{"compound": "an isolated pair of neutral K and Ti atoms", "system": "lowest electronic state found", "method": "scalar-relativistic r2SCAN", "HOMO level at 1.1 Å separation [eV]": -4.09, "HOMO level at 1.2 Å separation [eV]": -3.63, "HOMO level at 1.3 Å separation [eV]": -3.37, "HOMO level at 1.4 Å separation [eV]": -3.15, "HOMO level at 1.5 Å separation [eV]": -2.99, "HOMO level at 1.6 Å separation [eV]": -2.93}
{"compound": "coincidence interface of Ru(0001) with Ti(0001)", "system": "coincidence lattice with 16:13 surface cells, θ = 13.9°, ε(Ti) = 2.2%, 2.2%", "method": "r2SCAN meta-GGA", "remark": "this method missed its lab check; an idealized interface", "W_ad [J/m²]": 5.01}
{"compound": "amorphous Si40O70 (SiOₓ, x = 1.75)", "system": "reaction Si-O + NH3 → Si-NH2 + H-O of one molecule with one Si-O bond, attack on Si bonded to 4 O, cleaving one 1.63 Å bond to O that bridges 2 Si at 139°, site chosen for low product energy", "method": "transition-state theory on r2SCAN+rVV10", "remark": "not checked against measurements; the glass is a bond-switching model; no tunnelling or back reaction", "log10 prefactor (s⁻¹, incl. ZPE term, 900 °C)": 10.9}
{"compound": "a-In-Ga-O (cation ratio In:Ga = 3:1)", "system": "O atom (neighbours Ga at 1.83 Å (which has 4 O), In at 2.12 Å (5 O), In at 2.14 Å (6 O); 3.62 Å from the defect) at an O vacancy (charge 0; the missing O was bonded to 2 In and 1 Ga; nearest metals Ga at 1.6 Å, In at 2.0 Å, In at 2.6 Å, In at 2.9 Å and In at 3.7 Å)", "method": "HSE06 ΔSCF on r2SCAN geometries", "remark": "not checked against measurements; a learned potential made the glass", "core-electron binding energy shift ΔCEBE of O 1s from the O mean in the defect-free film [eV]": -0.06}
{"compound": "an O vacancy in amorphous In-Zn oxide (In:Zn = 1:3)", "method": "r2SCAN meta-GGA", "remark": "a learned potential made the glass; not checked against measurements; the RPA puts such levels lower in energy; leaves out sites that trap nothing; some of its traps are shallow in r2SCAN, and may ionise in a larger cell", "SD of the (+2/0) CTL over sites [eV]": 0.29, "standard deviation of the (+2/0) charge transition level over sites, after any downhill hop in each charge state [eV]": 0.28, "site-to-site spread (SD) of the +2/0 CTL, both charge states held at one site [eV]": 0.21}
{"compound": "indium gallium zinc oxide InGaZnO4", "space_group": "P2/m, monoclinic", "system": "oxygen-site phosphorus (P_O), cation-ordered model, O sublattice site surrounded by 3 In + 1 Zn at 2.12 Å on average, spin moment 0 μB at charge +7 and 1 μB at charge +6, higher-energy local minimum at charge +7", "method": "HISS", "remark": "it has rearranged away from the named sites; one charge is never the lowest (negative U); an unsure charge correction; from an extrapolated curve; such values missed their lab check", "Franck–Condon relaxation energy in charge state +6 after a vertical transition from charge state +7 [eV]": 1.63}
{"compound": "wurtzite ZnO", "space_group": "P63mc", "system": "Cu on Zn's site next to interstitial H, charge 0, atom: O with 3 Zn at 1.94 Å and 1 Cu at 2.28 Å, 2.3 Å from the defect", "method": "r2SCAN meta-GGA", "net Bader charge on O in the ground state [e]": -1.26, "Bader charge difference Δq of O (defective minus pristine crystal) [e]": 0.01}
{"compound": "Si(110) surface with its remaining dangling bonds terminated by H", "system": "reaction I* + H* → HI(g) (recombinative desorption) at two bonded surface atoms (Si-I and Si-H), in-plane supercell area 1.25 nm²", "method": "rev-vdW-DF2//r2SCAN+rVV10", "remark": "not checked against measurements; other bonds change too", "reaction energy to the separated products [eV]": 3.10, "ΔE_r to the adsorbed product state, prior to desorption [eV]": 2.52, "E_des (product) [eV]": 0.58}
{"compound": "a-HfO2 with an OH site density of 6.7 sites/nm²", "system": "reaction SiMe2(NMe2)2 → SiMe2(NMe2)* + NMe2* (SiMe2(NMe2)2 = bis(dimethylamino)dimethylsilane), surface cell area 1.19 nm², p = 10 Pa", "method": "transition-state theory on rev-vdW-DF2//r2SCAN+rVV10", "remark": "this method missed its lab check on sticking probabilities; one patch of a glass that a learned potential made; other bonds change too; the product can fall back, so it assumes a further step that takes 1 s; with estimated vibrations", "log10(net TOF / s⁻¹) at 150 °C, without competing reactions": -13.1, "log10(net TOF / s⁻¹) at 250 °C, without competing reactions": -14.0, "log10(net TOF / s⁻¹) at 350 °C, without competing reactions": -14.6, "log10(net TOF / s⁻¹) at 450 °C, without competing reactions": -15.1}
{"compound": "monoclinic P21/c ZrO2 doped with 9.38% Ti on the cation sites", "system": "fully relaxed, single Zr29Ti3O64 SQS", "method": "GGA-PBEsol", "average clamped static dielectric constant": 22.1, "minimum principal value of the static relative permittivity tensor at fixed strain": 17.6, "intermediate principal static dielectric constant (strain-clamped)": 23.0, "largest principal static relative permittivity ε^S": 25.7}
{"compound": "rutile-type TiO2–SiO2 superlattice with (101) interfaces", "system": "period: 2 + 1 cation planes, stress: zero, space group: P21/c", "method": "GGA-PBEsol", "remark": "not checked against measurements", "lowest zone-center optical phonon frequency of the 36-atom cell without LO-TO splitting [cm^-1]": 119, "frequency of the hardest optical Γ mode in the 36-atom cell with no LO-TO correction [cm^-1]": 829}
{"compound": "AlN, layered hexagonal, buckling suppressed by constraint, La dopant on 16.7% of cation sites", "system": "epitaxially strained to the (0001) plane of the wurtzite phase at 0% biaxial strain, single Al40La8N48 SQS", "method": "r2SCAN+rVV10", "mean q_B(Al) [e]": 2.48, "mean q_B(La) [e]": 1.81, "mean q_B(N) [e]": -2.37}
{"compound": "monoclinic (P21/c) HfO2 with Y on 12.5% of the cation sites and compensating vacancies on 3.12% of the O sites, with the dopants clustered on neighbouring sites", "system": "σ = 0, Hf28Y4O62 supercell", "method": "r2SCAN+rVV10", "remark": "not checked against measurements", "smallest of the three pseudocubic lattice parameters [angstrom]": 5.152, "intermediate edge length of the pseudocubic cell [angstrom]": 5.191, "pseudocubic long-axis length [angstrom]": 5.310}
{"compound": "amorphous Si3N4 with 4.3 NH2 and 4.3 NH per nm²", "system": "reaction [C2H3O2]* + Hf(NEtMe)4 → NEtMe* + [C2H3O2]Hf(NEtMe)3 (Hf(NEtMe)4 = tetrakis(ethylmethylamido)hafnium) at a full inhibitor layer of acetic acid (bound by AcOH + NH2* → C2H3O2* + NH3; 4.3 per nm²), 1.16 nm² cell, gas at 10 Pa", "method": "transition-state theory on r2SCAN+rVV10", "remark": "not checked against measurements; crowded by its periodic images; from a constrained structure, not a true saddle; its edge-sharing tetrahedra may be unusually reactive; one patch of a glass that a learned potential made; the slab has a lower form; with estimated vibrations", "log10(net TOF / s⁻¹) at 150 °C, without competing reactions": -28.0, "log10(net TOF / s⁻¹) at 250 °C, without competing reactions": -23.9, "log10(net TOF / s⁻¹) at 350 °C, without competing reactions": -21.2}
{"compound": "reaction Ta(HN(CH3)2)N* → TaN* + HN(CH3)2* on N-terminated ε-TaN(10-11)", "method": "harmonic transition-state theory on optB88-vdW//rev-vdW-DF2", "remark": "the same calculation in rev-vdW-DF2 missed its lab check on barriers", "base-10 logarithm of the forward reaction rate constant in s⁻¹ at 200 °C": 5.1, "base-10 logarithm of the forward reaction rate constant in s⁻¹ at 300 °C": 6.5, "base-10 logarithm of the forward reaction rate constant in s⁻¹ at 400 °C": 7.5, "base-10 logarithm of the per-site reverse rate constant in s⁻¹ at 300 °C and unit coverages": 4.9}
{"compound": "ZB InP", "system": "phosphorus-site antimony (Sb_P)", "method": "DD-RSH-CAM", "only thermodynamically stable charge state [e]": 0.00}
{"compound": "wurtzite CdS", "space_group": "P63mc, hexagonal", "system": "interstitial silicon (Si_i)", "method": "DD-RSH-CAM", "remark": "a lower state may be missing; the guest may have taken a host atom's site; this method missed its lab check", "(4+/2+) level relative to the valence band maximum [eV]": 1.33, "(4+/2+) level's depth below the conduction band minimum [eV]": 1.48}
{"compound": "CHCC on tetragonal MoSi2(112) with Si termination", "method": "r2SCAN+rVV10//rev-vdW-DF2", "remark": "the same calculation in rev-vdW-DF2 missed its lab check", "formation energy ΔE_f with respect to gaseous CH4 and H2 [eV]": 4.44}
{"compound": "gas-phase dissociative electron attachment e⁻ + MgMe(OH) → MgMe⁻ + OH", "method": "ωB97M-V//ωB97X-D3(BJ)", "remark": "not checked against measurements", "thermochemical reaction threshold ΔE(0 K) [eV]": 3.91}
{"compound": "reaction IrO(Cp)* → IrO* + (Cp)* on Ir(211)", "method": "harmonic transition-state theory on r2SCAN+rVV10//rev-vdW-DF2", "remark": "the same calculation in rev-vdW-DF2 missed its lab check on barriers; no saddle, as the path falls straight to the products", "base-10 logarithm of the forward reaction rate constant in s⁻¹ at 200 °C": 13.0, "base-10 logarithm of the forward reaction rate constant in s⁻¹ at 300 °C": 13.1, "base-10 logarithm of the forward reaction rate constant in s⁻¹ at 400 °C": 13.1, "base-10 logarithm of the per-site reverse rate constant in s⁻¹ at 300 °C and unit coverages": 3.9}
{"compound": "Si–Cd pair (neutral atoms, isolated)", "system": "lowest electronic state found, relative to the separated-atom limit", "method": "scalar-relativistic r2SCAN", "remark": "not checked against measurements", "V(r = 0.2 Å) [eV]": 11873.3, "V(r = 0.25 Å) [eV]": 7301.0, "V(r = 0.3 Å) [eV]": 4842.9, "V(r = 0.35 Å) [eV]": 3373.6, "V(r = 0.4 Å) [eV]": 2377.7, "V(r = 0.45 Å) [eV]": 1704.8}
{"compound": "wurtzite-structure GaN with 8.33% of its cation sites occupied by Dy", "system": "fully relaxed, single Ga44Dy4N48 SQS", "method": "r2SCAN+rVV10", "remark": "this method missed its lab check", "basal-plane high-frequency permittivity ε_∞,11, 3 ∥ c": 5.61, "out-of-plane optical dielectric constant (parallel to c)": 5.75}
{"compound": "4H-SiC", "space_group": "P63mc", "system": "Cl on C's site next to a vacancy of C, 4H polytype, charge +2, spin 1/2, on the quasi-cubic site of C and the quasi-cubic site of C, about C1 symmetry, nucleus: Cl with 3 Si at 2.23 to 2.29 Å, part of the defect, 3.59 Å from the atom with the most spin", "method": "DD-PBE0 on HSE06 geometries", "remark": "the isotropic part lacks core polarization", "³⁵Cl isotropic hyperfine coupling constant [MHz]": -6.47, "axial part b of the chlorine-35 hyperfine interaction (where A∥ = a + 2b) [MHz]": -0.40}
{"compound": "intermetallic HfAl", "space_group": "Cmcm, orthorhombic", "system": "vacancy on the aluminum sublattice (V_Al)", "method": "r2SCAN meta-GGA", "remark": "this method missed its lab check on diffusion in compounds; a lower path may exist", "b-axis migration barrier [eV]": 5.47, "b-axis diffusion activation energy, E_f + E_m, stoichiometric crystal at 300 °C [eV]": 7.73}